First-principles data

* an O vacancy holding one H in amorphous In-Ga oxide (In:Ga = 1:5), charge +1, with H bonded to Ga at 1.62 Å, and 2.63 Å from the nearest O: r2SCAN meta-GGA (remark: a learned potential made the glass; this method's wavenumbers just missed their lab check) highest harmonic vibrational frequency of H 1665 cm-1, Bader charge of the hydrogen atom -0.47 e
* one hydrogen atom at an oxygen vacancy site in amorphous InGaZnO4 with a low density of 5.24 g/cm³, charge -1, with H bonded to Zn at 1.67 Å, In at 1.89 Å, and 2.85 Å from the nearest O: r2SCAN meta-GGA (remark: a learned potential made the glass; this method's wavenumbers just missed their lab check) highest harmonic vibrational frequency of H 1645 cm-1, Bader charge of the hydrogen atom -0.44 e
* hydrogen interstitial defect in amorphous In-Ga-Zn oxide of metal composition In:Ga:Zn = 3:2:1, charge -1, with H bonded to In at 1.84 Å, In at 1.93 Å, and 2.47 Å from the nearest O: r2SCAN meta-GGA (remark: a learned potential made the glass; this method's wavenumbers just missed their lab check) highest harmonic vibrational frequency of H 1595 cm-1, Bader charge of the hydrogen atom -0.45 e
* O vacancy occupied by a single H atom in amorphous In-Ga-Zn-O (In:Ga:Zn = 1:1:2), charge +1, with H bonded to Ga at 1.66 Å, Zn at 1.77 Å, and 2.79 Å from the nearest O: r2SCAN meta-GGA (remark: a learned potential made the glass; this method's wavenumbers just missed their lab check) highest harmonic vibrational frequency of H 1589 cm-1, Bader charge of the hydrogen atom -0.45 e
* an O vacancy holding one H in amorphous Ga-Zn oxide (Ga:Zn = 5:1), charge +1, with H bonded to Ga at 1.53 Å, and 2.49 Å from the nearest O: r2SCAN meta-GGA (remark: a learned potential made the glass; this method's wavenumbers just missed their lab check) highest harmonic vibrational frequency of H 2064 cm-1, Bader charge of the hydrogen atom -0.35 e
* hydrogen interstitial defect in a-In-Zn-O, In/Zn = 2/1, charge -1, with H bonded to Zn at 1.56 Å, Zn at 2.08 Å, and 2.48 Å from the nearest O: r2SCAN meta-GGA (remark: a learned potential made the glass; this method's wavenumbers just missed their lab check) highest harmonic vibrational frequency of H 1757 cm-1, Bader charge of the hydrogen atom -0.41 e
* O vacancy occupied by a single H atom in amorphous In-Ga-Zn-O (In:Ga:Zn = 1:2:1), charge -1, with H bonded to Zn at 1.68 Å, In at 1.98 Å, and 2.80 Å from the nearest O: r2SCAN meta-GGA (remark: a learned potential made the glass; this method's wavenumbers just missed their lab check) highest harmonic vibrational frequency of H 1442 cm-1, Bader charge of the hydrogen atom -0.49 e
* one H sitting in an O vacancy of amorphous In-Ga oxide having In:Ga = 2:1, charge +1, with H bonded to In at 1.95 Å, In at 1.97 Å, and 2.59 Å from the nearest O: r2SCAN meta-GGA (remark: a learned potential made the glass; this method's wavenumbers just missed their lab check) highest harmonic vibrational frequency of H 1284 cm-1, Bader charge of the hydrogen atom -0.49 e
* hydrogen interstitial defect in amorphous In-Ga-Zn oxide of metal composition In:Ga:Zn = 2:1:2, charge -1, with H bonded to Zn at 1.70 Å, Zn at 1.83 Å, and 2.54 Å from the nearest O: r2SCAN meta-GGA (remark: a learned potential made the glass; this method's wavenumbers just missed their lab check) highest harmonic vibrational frequency of H 1392 cm-1, Bader charge of the hydrogen atom -0.45 e
* one H sitting in an O vacancy of amorphous In-Ga oxide having In:Ga = 1:1, charge -1, with H bonded to Ga at 1.62 Å, Ga at 1.89 Å, and 2.50 Å from the nearest O: r2SCAN meta-GGA (remark: a learned potential made the glass; this method's wavenumbers just missed their lab check) highest harmonic vibrational frequency of H 1677 cm-1, Bader charge of the hydrogen atom -0.48 e
* O vacancy occupied by a single H atom in amorphous In-Ga-Zn-O (In:Ga:Zn = 3:1:1), charge -1, with H bonded to Zn at 1.76 Å, In at 1.91 Å, In at 2.01 Å, and 2.49 Å from the nearest O: r2SCAN meta-GGA (remark: a learned potential made the glass; this method's wavenumbers just missed their lab check) highest harmonic vibrational frequency of H 1364 cm-1, Bader charge of the hydrogen atom -0.47 e
* one H sitting in an O vacancy of amorphous In-Ga oxide having In:Ga = 1:2, charge -1, with H bonded to Ga at 1.53 Å, In at 2.26 Å, and 2.44 Å from the nearest O: r2SCAN meta-GGA (remark: a learned potential made the glass; this method's wavenumbers just missed their lab check) highest harmonic vibrational frequency of H 1943 cm-1, Bader charge of the hydrogen atom -0.42 e
* interstitial H in amorphous In-Ga-Zn oxide (In:Ga:Zn = 5:1:6), charge -1, with H bonded to Zn at 1.65 Å, Zn at 1.69 Å, and 2.47 Å from the nearest O: r2SCAN meta-GGA (remark: a learned potential made the glass; this method's wavenumbers just missed their lab check) highest harmonic vibrational frequency of H 1517 cm-1, Bader charge of the hydrogen atom -0.41 e
* O vacancy occupied by a single H atom in amorphous In-Ga-Zn-O (In:Ga:Zn = 4:2:3), charge +1, with H bonded to In at 1.89 Å, In at 1.90 Å, and 2.60 Å from the nearest O: r2SCAN meta-GGA (remark: a learned potential made the glass; this method's wavenumbers just missed their lab check) highest harmonic vibrational frequency of H 1604 cm-1, Bader charge of the hydrogen atom -0.47 e
* hydrogen interstitial defect in a-In-Zn-O, In/Zn = 5/1, charge -1, with H bonded to In at 1.87 Å, In at 1.94 Å, In at 2.33 Å, and 2.37 Å from the nearest O: r2SCAN meta-GGA (remark: a learned potential made the glass; this method's wavenumbers just missed their lab check) highest harmonic vibrational frequency of H 1387 cm-1, Bader charge of the hydrogen atom -0.43 e
* hydrogen interstitial defect in a-In-Zn-O, In/Zn = 1/2, charge -1, with H bonded to Zn at 1.65 Å, In at 1.86 Å, and 2.59 Å from the nearest O: r2SCAN meta-GGA (remark: a learned potential made the glass; this method's wavenumbers just missed their lab check) highest harmonic vibrational frequency of H 1562 cm-1, Bader charge of the hydrogen atom -0.42 e